Calculated properties

When a shorted capacitor of tetragonal (P42/nmc) HfO2 (100) between Ti-ended TiN(111) electrodes (8 cation planes thick, clamped to the polar phase's lattice, pseudocubic indices, fourfold axis in the plane along the polar phase's long axis, rock-salt TiN strained to fit the film, abrupt single-domain model) is calculated with spin-polarized r2SCAN+rVV10 on geometries relaxed without spin (remark: not checked against measurements), the total energy of the capacitor minus that of its polar-film counterpart is 50 meV per formula unit.
We ran LDA on r2SCAN+rVV10 geometries on a short-circuited Mo(110)/Hf0.5Zr0.5O2(001)/Mo(110) capacitor with a monoclinic (P21/c) film (8 cation planes thick, ordered alloy, clamped to the polar phase's lattice, twofold axis a along the polar phase's long axis, bcc Mo strained to fit the film, abrupt single-domain model) (remark: not checked against measurements) and found that its total energy of the capacitor minus that of its polar-film counterpart is -11 meV per formula unit and its part of the energy relative to the polar capacitor that comes from the two interfaces and the field is 0.29 J/m².